Computed values

GeIn2MgN4 (space group I-42m); HSE12; frequency of the lowest Γ-point optical mode (negative values denote imaginary frequencies): 148.7 cm^-1
Be4Mg2S3Se3 (space group P3m1); DFT-PBEsol; frequency of the lowest Γ-point optical mode (negative values denote imaginary frequencies): 33.21 cm^-1
CaInLiY (space group F-43m); SevenNet-l3i5 (machine-learned potential); frequency of the lowest Γ-point optical mode (negative values denote imaginary frequencies): 83.51 cm^-1
InNaTe2 (space group I-42d); DFT-PBEsol; frequency of the lowest Γ-point optical mode (negative values denote imaginary frequencies): 27.17 cm^-1
Sc2Y (space group I4/mmm); DFT-r2SCAN; frequency of the lowest Γ-point optical mode (negative values denote imaginary frequencies): 121.5 cm^-1
AgPS3 (space group Immm); DFT-r2SCAN; frequency of the lowest Γ-point optical mode (negative values denote imaginary frequencies): -109.2 cm^-1; mean high-frequency relative permittivity: 4.841; polarization-averaged long-wavelength refractive index: 2.200
CdPb3S4 (space group R-3m); DFT-PBEsol; frequency of the lowest Γ-point optical mode (negative values denote imaginary frequencies): 41.35 cm^-1
ClGaO (space group P2_1/m); PET-OMat-S+D3(BJ) (machine-learned potential); frequency of the lowest Γ-point optical mode (negative values denote imaginary frequencies): 54.69 cm^-1
FeSc3N (space group Pm-3m); DFT-PBEsol; frequency of the lowest Γ-point optical mode (negative values denote imaginary frequencies): 94.56 cm^-1
Pt2Sc3Zn (space group P4/mmm); DFT-HSE06; frequency of the lowest Γ-point optical mode (negative values denote imaginary frequencies): 71.48 cm^-1
Al2AsGa2N5 (space group R3m), lattice parameters set to InGa2Al2N5 values; SevenNet-l3i5 (machine-learned potential); frequency of the lowest Γ-point optical mode (negative values denote imaginary frequencies): 37.33 cm^-1
Ba2Bi2O2S3 (space group C2/m), -0.75% biaxial strain in the (100) plane; DFT-r2SCAN; frequency of the lowest Γ-point optical mode (negative values denote imaginary frequencies): 45.03 cm^-1; mean high-frequency relative permittivity: 6.837; polarization-averaged long-wavelength refractive index: 2.615